monoclinic W$_{2}$NbS$_{4}$Se$_{2}$ (space group Cm, no. 8) by PBE+D3(BJ) → density of states within about 0.4 eV of the Fermi level 0.310 states/eV per atom
MoTaSe$_{2}$S$_{2}$, two-dimensional (2D) nanosheet by PBEsol → density of states within about 0.4 eV of the Fermi level 0.541 states/eV per atom, energy of mixing from TaMoSe4 and TaMoS4 as such sheets -4.498 meV/atom